Computed values

Calculations on Mn on Ti's site in tetragonal SrTiO3 (I4/mcm) (charge -1, spin 2, about C1 symmetry, nucleus: O with 1 Ti at 1.93 Å, 1 Mn at 1.94 Å and 4 Sr at 2.71 to 2.79 Å, 1.94 Å from the atom with the most spin) with PBEsol on HSE06 geometries (remark: some of the distortion may be the host's own) yield a ¹⁷O isotropic hyperfine coupling constant of -0.29 MHz, a ¹⁷O anisotropic hfi parameter (A∥ − a)/2 of 1.36 MHz, a ¹⁷O nuclear quadrupole coupling e²Qq/h of -2.71 MHz and a ∫(ρ↑ − ρ↓) dV over the atom's Voronoi cell of 0.035 electrons.
Calculations on Ba,Ta-codoped polar orthorhombic Hf0.5Zr0.5O2 (Pca2₁) with 3.12% Ba and 6.25% Ta on the cation sites (stress-free, one quasi-random Zr15Hf14Ta2BaO64 cell) with r2SCAN+rVV10 (remark: not checked against measurements) yield an a-axis lattice constant of 5.269 Å, a b of 5.057 Å and a lattice constant c of 5.082 Å.